First-principles data

Q: What does PET-MAD-S 1.6 (machine-learned potential) give for tantalum nitride (Ta5N6) (P63/mcm) (+1% biaxial strain in the (0001) plane)?
A: The strain energy per atom is 3.344 meV per atom and the average in-plane stress (σ_xx + σ_yy)/2 (tensile > 0) is 4.743 GPa.